Compound	Space group	System	Theory	Tensile stress across the cleavage plane when rigidly opened by 0.15 Å [GPa]	Tensile stress across the cleavage plane when rigidly opened by 0.3 Å [GPa]	Tensile stress across the cleavage plane when rigidly opened by 0.45 Å [GPa]	Tensile stress across the cleavage plane when rigidly opened by 0.6 Å [GPa]	Tensile stress across the cleavage plane when rigidly opened by 0.8 Å [GPa]	Tensile stress across the cleavage plane when rigidly opened by 1.05 Å [GPa]
CdSe	F-43m	cleavage on the (110) plane, cut between atomic planes 2.17 Å apart, with Cd and Se outermost on both sides	DFT (r2SCAN)	4.51	7.02	8.17	8.39	7.84	6.52